DFT results

Calculations on the AlInN2(11-20) surface (P3m1) (6.6 Å slab) with HSE06@PBE yield a calculated band gap of 2.17 eV. Experiment gives Al0.5In0.5N (alloy, wurtzite, P63mc) an optical gap of 2.56 eV (film, sputtered on sapphire, degenerate n-type 10^20-10^21 cm-3, Burstein-Moss shifted).
With vdW-DF2, we obtain for the (11-20) surface of InGaAlN3 (P3m1) (4.9 Å film) an electron affinity of 4.60 eV.
With DFT (PBE), we obtain for TaWS4 (C2/m) a density of states within about 0.4 eV of the Fermi level of 0.395 states/eV per atom.
With DFT (PBE), we obtain for the CuAu(100) surface (Pmmn) (4.2 Å slab) a calculated band gap of 0.00 eV.
With DFT-LDA, we obtain for the (10-10) surface of hcp Cu (P63/mmc) (13.1 Å film) a density of states within about 0.2 eV of the Fermi level of 0.350 states/eV per atom.
With DFT (r2SCAN), we obtain for the CuNbZrLi(010) surface (Pmm2) (10.9 Å slab) a calculated band gap of 0.00 eV.
With DFT-LDA, we obtain for the (0001) facet of geikielite (TiMgO3) (R-3) (4.6 Å slab) (remark: doubtful: it includes the strain energy of another functional's geometry) a surface energy of 1.35 J/m2.
With MS2, we obtain for neutral V_Al (next to 1 As and 3 P) in Al3Ga3P5As (P1) (24-atom simulation cell) (remark: doubtful: the moment doesn't fit the electron count, so bands are partly filled on this k-mesh) a net spin moment of the cell of 1.112 μB and a largest spin moment on one atom of 0.190 μB.
Calculations on GaScAlYN4 (Cm) with DFT (r2SCAN) yield a mean electronic relative permittivity of 7.097 and a long-wavelength refractive index (mean over directions) of 2.664.
With DFT (PBEsol), we obtain for VTaO5 (P2/m) a mean distance from V to its 6 nearest neighbours of 1.917 Å.
Calculations on the FeB-type LaSi(010) surface (Pnma) (4.0 Å slab) with PBE+D4 (remark: doubtful: it includes the strain energy of another functional's geometry) yield a surface energy of 1.10 J/m2.
With DFT (r2SCAN), we obtain for Ge3As4 (P-43m) a longitudinal speed of sound in a polycrystal of 4.421 km/s, a transverse speed of sound in a polycrystal of 2.600 km/s and an elastic Debye temperature of 300.4 K.
With DFT (PBE), we obtain for the TiGe2O6(001) surface (C2) (11.6 Å slab) an ionization energy of 8.28 eV.
With DFT (PBE), we obtain for Sn2InPd (P-3m1) (remark: doubtful: it includes the strain energy of another functional's geometry) a formation energy of -0.25 eV/atom.
Calculations on In4NP2As (R3m) with PET-OMat-S (machine-learned potential) yield a volume of 24.5 Å³/atom.
Calculations on NaTiNBr (R3m) with MACE-MPA-0 (machine-learned potential) yield a bulk modulus of 60 GPa.